{"formula": "ordered Hf0.5Ti0.5O2", "sg": "P-42_1m", "case": "biaxially strained by +1.6% in the (001) plane", "xc": "MS2", "total energy per atom referenced to zero strain [meV/atom]": 6.620, "mean biaxial stress (tension positive) [GPa]": 5.902}
{"formula": "CdAsI", "sg": "P2_1/m", "case": "biaxially strained by -1.5% in the (001) plane", "xc": "HSE06+D3(BJ)", "average DOS within approximately ±0.2 eV of the Fermi level [states/eV per atom]": 0.120}
{"formula": "Ge2ZnO2Cl2", "sg": "C2/m", "xc": "r2SCAN+rVV10", "calculated band-gap energy [eV]": 2.70}
{"formula": "Cu2MnHfS4", "sg": "I-42m", "case": "+2% biaxial strain in the (010) plane, other dimensions held", "xc": "DFT-PBEsol", "net spin moment [Bohr magnetons per atom]": 0.00}
{"formula": "Ru4RhNi intermetallic", "sg": "P3m1", "case": "at 7.5 GPa", "xc": "BEEF-vdW", "average DOS within approximately ±0.2 eV of the Fermi level [states/eV per atom]": 1.081}
{"formula": "Hf2VRu intermetallic", "sg": "P4/mmm", "xc": "RPA@PBEsol", "remark": "not the ground state; doubtful: it includes the strain energy of another functional's geometry", "formation energy from the elements [eV atom⁻¹]": -0.31}
{"formula": "Hf3AuN", "sg": "Pm-3m", "xc": "DFT-PBEsol", "bulk modulus [GPa]": 192}
{"formula": "Ni2Pd2SbAs", "sg": "P4mm", "xc": "hybrid DFT (HSE06)", "formation energy from the elements [eV atom⁻¹]": -0.39}
{"formula": "Ge3Sn3Si2", "sg": "Cm", "case": "+1.5% biaxial strain in the (001) plane", "xc": "GFN1-xTB (tight binding)", "volume [Å³ per atom]": 26.7}
{"formula": "molybdenum platinum boride Mo3PtB4", "sg": "Pmmm", "case": "+1.5% strain applied along the [100] axis", "xc": "PET-OMat-S (machine-learned potential)", "total energy per atom referenced to zero strain [meV/atom]": 1.741, "applied uniaxial stress (σ > 0 for tension) [GPa]": 3.585}
{"formula": "TiPd7 intermetallic", "sg": "P-6m2", "xc": "DFT-PBEsol", "formation energy from the elements [eV atom⁻¹]": -0.34}
{"formula": "Ni3Co4 intermetallic", "sg": "I4/mmm", "xc": "PBEsol+DMFT", "largest lasting magnetic moment of any d shell in the paramagnetic regime [μ_B]": 1.303, "largest instantaneous d-shell moment m_inst [μ_B]": 1.739, "quasi-particle mass in units of the bare band mass": 3.680}
{"formula": "Na3TaS4", "sg": "I-42m", "xc": "hybrid DFT (HSE06)", "volume [Å³ per atom]": 28.4}
{"formula": "barium niobium sulfide BaNbS3", "sg": "Pm-3m", "case": "biaxially strained by +1.5% in the (001) plane", "xc": "DFT (r2SCAN)", "calculated band-gap energy [eV]": 0.00}
{"formula": "Au2PbGa2 intermetallic", "sg": "P6_3/mmc", "xc": "MACE-MPA-0 (machine-learned potential)", "stiffness matrix element C44 [GPa]": 15.92, "νH": 0.398, "longitudinal sound speed in the polycrystalline material [km s⁻¹]": 2.618, "transverse sound velocity vt of the polycrystalline aggregate [km s⁻¹]": 1.078, "θD from the mean sound velocity [K]": 128.2}
{"formula": "tantalum molybdenum carbide TaMoC2", "sg": "P-6m2", "xc": "DFT (r2SCAN)", "average DOS within approximately ±0.2 eV of the Fermi level [states/eV per atom]": 0.494, "Fermi velocity averaged over the Fermi surface [10⁵ m/s]": 3.715, "Hill shear modulus [GPa]": 187.5, "Hill Young's modulus EH [GPa]": 473.2, "stiffness matrix element C11 [GPa]": 562.6, "stiffness matrix element C12 [GPa]": 215.1}